Simulation summary

| Compound | Case | Method | Remark | Core-level Hf 4f7/2 binding-energy shift (relative to the substrate's own line) [eV] |
|---|---|---|---|---|
| bare (001) surface of monoclinic HfO$_{2}$ | surface Hf atom (bonded to 6 O, and to C of the adsorbate; 0.8 Å below the adsorbate-free surface's top heavy atom) beside reacted AlEt3 (split into C4H10Al (on Hf and O) and C2H5 (on Hf)), coverage 0.95 × 10¹⁴ cm⁻² | PBEsol ΔSCF on r2SCAN+rVV10 geometries | its lab check passed, but had no case like this; the surface is metastable, as it has a lower form; other products may be lower; less sure for a transition metal in a compound | 0.02 |